{"compound": "amorphous 1:3:2 indium-gallium-zinc oxide", "system": "Ga atom (bonded to 4 O; 3.90 Å from the defect) at interstitial H (charge +1; as a hydroxyl; nearest metals Ga at 2.5 Å, Ga at 2.5 Å, Ga at 3.3 Å, Zn at 3.4 Å and Ga at 3.5 Å)", "method": "DFT (r2SCAN)", "remark": "such values missed their lab check; a learned potential made the glass; the sign means little, as η is near 1", "⁷¹Ga quadrupole coupling constant (C_Q) [MHz]": 20.1, "quadrupole asymmetry parameter η": 0.90}
{"compound": "amorphous Ga-Zn oxide (Ga:Zn = 5:1)", "system": "Ga atom (bonded to 4 O at 1.83 to 1.87 Å) (the 2nd highest in coupling of 3 such), defect-free, quenched sample 4", "method": "HSE06 on r2SCAN geometries", "remark": "such values missed their lab check; a learned potential made the glass", "⁷¹Ga quadrupole coupling constant (C_Q) [MHz]": 13.1}
{"compound": "amorphous 2:3:1 indium-gallium-zinc oxide", "system": "Ga atom (bonded to 5 O at 1.81 to 2.02 Å), defect-free, quenched sample 3", "method": "HSE06 on r2SCAN geometries", "remark": "such values missed their lab check; a learned potential made the glass", "⁷¹Ga quadrupole coupling constant (C_Q) [MHz]": -12.6}
{"compound": "amorphous In-Ga oxide (In:Ga = 1:5)", "system": "Ga atom (bonded to 5 O; to 4 O without the defect; 3.49 Å from the defect) at interstitial H (charge +1; as a hydroxyl; nearest metals Ga at 2.3 Å, Ga at 2.5 Å, In at 2.8 Å, Ga at 2.8 Å and In at 3.3 Å)", "method": "DFT (r2SCAN)", "remark": "such values missed their lab check; a learned potential made the glass; includes a lasting rearrangement of the glass", "⁷¹Ga quadrupole coupling constant (C_Q) [MHz]": 22.8, "quadrupole asymmetry parameter η": 0.37}